Calculated properties

Be3Al2SiS8 (space group P-4) by hybrid DFT (HSE06) → computed E_gap 3.69 eV
monoclinic SrCaCoN2 (space group C2/m, #12) by hybrid DFT (HSE06) → computed E_gap 1.85 eV